Computed values

1. Si(100)-(2×1), with one H on each dimer atom, bis(cyclopentadienyl)dimethylhafnium adsorbed, 1.18 nm² cell: transition-state theory on r2SCAN+rVV10 (remark: not checked against measurements) log10[k_des,mol (s⁻¹)] at 150 °C 12.4
2. a-SiO2 with an OH site density of 4.1 sites/nm², tricarbonyl(2,3-dimethylbutadiene)ruthenium adsorbed on a full inhibitor layer of bis(dimethylamino)dimethylsilane (bound by SiMe2(NMe2)2 + H* → SiC4H12N* + C2H7N; 2.1 per nm²), less one molecule per cell,, 1.45 nm² supercell: transition-state theory on optB88-vdW//r2SCAN+rVV10 (remark: not checked against measurements; one patch of a glass that a learned potential made; the reference layer relaxed to a lower form; the slab has a lower form; with estimated vibrations) log10[k_des,mol (s⁻¹)] at 150 °C 9.0, log10[k_des,mol (s⁻¹)] at 250 °C 10.8, log10[k_des,mol (s⁻¹)] at 350 °C 12.0
3. clean (100)-oriented TiN surface, bis(ethylcyclopentadienyl)ruthenium adsorbed on a full inhibitor layer of benzotriazole (bound by benzotriazole → C6H4N3* + ½ H2; 5.0 per nm²), 1.78 nm² supercell: transition-state theory on rev-vdW-DF2//r2SCAN+rVV10 (remark: not checked against measurements; with estimated vibrations) log10[k_des,mol (s⁻¹)] at 150 °C 12.1
4. bare C54-TiSi2(001), HfCl4 adsorbed on a full inhibitor layer of acetylacetone (enol) (bound by Hacac → C5H7O2* + H*; 2.6 per nm²), 1.57 nm² cell: transition-state theory on optB88-vdW//r2SCAN+rVV10 (remark: not checked against measurements; the slab has a lower form; with estimated vibrations) log10[k_des,mol (s⁻¹)] at 150 °C 12.0
5. Si0.5Ge0.5(100)-(2×1), with one H on each dimer atom, aniline adsorbed, 1.22 nm² cell: transition-state theory on rev-vdW-DF2//r2SCAN+rVV10 (remark: not checked against measurements; one random arrangement of the alloy) log10[k_des,mol (s⁻¹)] at 150 °C 12.8
6. amorphous Al2O3 with 7.2 OH per nm², bis(tert-butylimido)bis(dimethylamido)molybdenum adsorbed on a full inhibitor layer of acetylacetone (enol) (bound by Hacac + OH* → C5H7O2* + H2O; 3.6 per nm²), 1.11 nm² cell: transition-state theory on rev-vdW-DF2//r2SCAN+rVV10 (remark: not checked against measurements; crowded by its periodic images; one patch of a glass that a learned potential made; the slab has a lower form; with estimated vibrations) log10[k_des,mol (s⁻¹)] at 150 °C 12.0
7. bare W(110) surface, tetrakis(ethylmethylamido)hafnium adsorbed on a full inhibitor layer of acetic acid (bound by AcOH → C2H3O2* + ½ H2; 7.4 per nm²), less one molecule per cell,, 1.48 nm² supercell: transition-state theory on optB88-vdW//r2SCAN+rVV10 (remark: not checked against measurements; with estimated vibrations) log10[k_des,mol (s⁻¹)] at 150 °C 12.4
8. a-InGaZnO4 with an OH site density of 6.9 sites/nm², HfCl4 adsorbed on a full inhibitor layer of butanethiol (bound by BuSH + OH* → C4H9S* + H2O; 5.2 per nm²), 1.16 nm² supercell: transition-state theory on r2SCAN+rVV10 (remark: not checked against measurements; one patch of a glass that a learned potential made; the slab has a lower form; with estimated vibrations) log10[k_des,mol (s⁻¹)] at 150 °C 12.9
9. bare Cu(111), (diisopropylamino)silane adsorbed on a full inhibitor layer of aniline (bound by aniline → C6H6N* + ½ H2; 5.4 per nm²), 1.48 nm² cell: transition-state theory on optB88-vdW//r2SCAN+rVV10 (remark: not checked against measurements; with estimated vibrations) log10[k_des,mol (s⁻¹)] at 150 °C 12.0
10. amorphous HfO2 with 6.7 OH per nm², tetrakis(dimethylamido)hafnium adsorbed on a full inhibitor layer of hexafluoroacetylacetone (enol) (bound by Hhfac + OH* → C5HO2F6* + H2O; 2.5 per nm²), 1.19 nm² cell: transition-state theory on optB88-vdW//r2SCAN+rVV10 (remark: not checked against measurements; one patch of a glass that a learned potential made; with estimated vibrations) log10[k_des,mol (s⁻¹)] at 150 °C 9.6, log10[k_des,mol (s⁻¹)] at 250 °C 11.4, log10[k_des,mol (s⁻¹)] at 350 °C 12.6
11. bare Mo(110), tricarbonyl(cycloheptatriene)molybdenum adsorbed on a full inhibitor layer of bis(dimethylamino)dimethylsilane (bound by SiMe2(NMe2)2 → SiC6H17N2* + ½ H2; 2.0 per nm²), 1.54 nm² cell: transition-state theory on rev-vdW-DF2//r2SCAN+rVV10 (remark: not checked against measurements; it binds more strongly between the inhibitors; with estimated vibrations) log10[k_des,mol (s⁻¹)] at 150 °C 12.2
12. bare Pt(111) surface, inhibitor layer of aniline (bound by aniline → aniline*), surface cell area 1.67 nm², 0.6 molecules nm⁻²: transition-state theory on r2SCAN+rVV10 (remark: this method missed its lab check on layers' densities and losses) log10[k_des,mol (s⁻¹)] at 150 °C -14.2, log10[k_des,mol (s⁻¹)] at 250 °C -7.7, log10[k_des,mol (s⁻¹)] at 350 °C -3.3, log10[k_des,mol (s⁻¹)] at 450 °C -0.2
13. bare Ru(0001) surface, tricarbonyl(1,3-cyclohexadiene)ruthenium adsorbed on a full inhibitor layer of ethanol (bound by EtOH → C2H5O* + ½ H2; 5.7 per nm²), 1.57 nm² supercell: transition-state theory on optB88-vdW//r2SCAN+rVV10 (remark: not checked against measurements; it binds more strongly between the inhibitors; rates may be too high at low temperature; with estimated vibrations) log10[k_des,mol (s⁻¹)] at 150 °C 12.1
14. 4H-SiC(0001) with 1 ML of H (one atop each surface Si), bis(cyclopentadienyl)ruthenium adsorbed, 0.98 nm² supercell: transition-state theory on ωB97M-V//r2SCAN+rVV10 (remark: not checked against measurements; on the hexagonally stacked one of this polytype's two terraces) log10[k_des,mol (s⁻¹)] at 150 °C 11.3, log10[k_des,mol (s⁻¹)] at 250 °C 12.2, log10[k_des,mol (s⁻¹)] at 350 °C 12.8
15. a-Si3N4 with 4.3 NH2/nm² and 4.3 NH/nm², tetrakis(dimethylamido)hafnium adsorbed on a full inhibitor layer of pivalic acid (bound by tBuCOOH + NH2* → C5H9O2* + NH3; 3.4 per nm²), 1.16 nm² supercell: transition-state theory on r2SCAN+rVV10 (remark: not checked against measurements; one patch of a glass that a learned potential made; the slab has a lower form; with estimated vibrations) log10[k_des,mol (s⁻¹)] at 150 °C 12.6
16. Ge(100)-(2×1), with one H on each dimer atom, PH3 adsorbed, 1.28 nm² cell: transition-state theory on ωB97M-V//r2SCAN+rVV10 (remark: not checked against measurements) log10[k_des,mol (s⁻¹)] at 150 °C 12.0, log10[k_des,mol (s⁻¹)] at 250 °C 12.4, log10[k_des,mol (s⁻¹)] at 350 °C 12.7, log10[k_des,mol (s⁻¹)] at 450 °C 12.9